Formula; Symmetry; System; Theory; Result
ordered Ba2Se0.5S2.5; Cm, No. 8; -; r2SCAN+D3(BJ)-ATM; volume per atom 29.7 A^3/atom
AgNi2Ga; P4/mmm, No. 123; fixed PdNi2Ga cell; PET-OMat-S (machine-learned potential); lowest optical-branch frequency at the BZ center (negative for an imaginary mode) 98.35 cm^-1
RbLiGeF6; P312, No. 149; -; r2SCAN; volume per atom 15.4 A^3/atom
ordered Ti0.5Zr1.5NbN3; P-6m2, No. 187; -; PET-MAD-S 1.6 (machine-learned potential); "elastic constant C44 154.0 GPa; isotropic Poisson ratio (VRH) 0.206; longitudinal sound velocity vl (polycrystalline) 8.062 km/s; transverse elastic wave velocity in the polycrystal 4.907 km/s; θD from the mean sound velocity 722.5 K"